DFT results

HSE run on RbIBr2 (R-3m, no. 166), constrained to the CsIBr2 lattice finished: calculated smallest direct gap = 3.291 eV
HISS run on Cd2Si2AsN3 (C2) finished: calculated band gap = 1.46 eV
N12 run on Hf2WN (Immm, no. 71) finished: lowest optical phonon at the zone centre (negative if imaginary) = 131.0 cm⁻¹
r²SCAN run on Ca4S3Se (P4/mmm, no. 123), P = 1 GPa finished: lowest optical phonon at the zone centre (negative if imaginary) = 76.96 cm⁻¹, mean electronic relative permittivity = 4.746, long-wavelength refractive index (mean over directions) = 2.179, birefringence (extraordinary less ordinary index) = -0.003
r²SCAN run on Ca3YSc2Pt6 (C2, no. 5) finished: density = 9.654 g/cm³, mean distance to the nearest neighbour = 2.815 Å, lattice constant a = 9.472 Å, lattice constant b = 10.44 Å, lattice constant c = 5.727 Å, β of the conventional cell = 116.8 °
GFN1-xTB (tight binding) run on B2AsP (P3m1, no. 156), 2/2 superlattice finished: volume = 12.5 Å³ per atom
SevenNet-l3i5 (machine-learned potential) run on Sc2TiPt3 (Immm, no. 71) (remark: without LO-TO splitting) finished: highest zone-center phonon = 264 cm⁻¹
r²SCAN+rVV10 run on NiAu4In (P4/mmm, no. 123), constrained to the NiAu4Ag lattice finished: density of states within about 0.2 eV of the Fermi level = 0.431 states/eV per atom
SevenNet-l3i5 (machine-learned potential) run on LiTlCl2 (Cmcm, no. 63) finished: shear modulus (Hill average) = 6.51 GPa, Young's modulus (Hill average) = 17.79 GPa, Poisson's ratio (Hill average) = 0.366, longitudinal speed of sound in a polycrystal = 2.659 km/s, transverse speed of sound in a polycrystal = 1.221 km/s, elastic Debye temperature = 136.8 K
HSE run on Tl6WO12 (R-3) finished: calculated band gap = 1.37 eV
HISS run on Cu2SnS3 (Imm2), -1% biaxial strain in the (001) plane (remark: doubtful) finished: calculated band gap = 1.19 eV
GGA-PBEsol run on Eu4STe3 (C2/m, no. 12) finished: volume = 30.1 Å³ per atom
GGA-PBEsol run on Na2ThSnS4 (P2/m, no. 10) finished: static dielectric constant = 23.9
r²SCAN+D3(BJ) run on Ga4NAs3 (Amm2, no. 38) finished: density of states within about 0.2 eV of the Fermi level = 0.097 states/eV per atom
LDA run on SrAlInSnO6 (R3, no. 146) finished: mean electronic relative permittivity = 4.199, long-wavelength refractive index (mean over directions) = 2.049, birefringence (extraordinary less ordinary index) = -0.013
HSE06+D3(BJ) run on InBi5S2Se2Te5 (Cm) finished: calculated band gap = 1.00 eV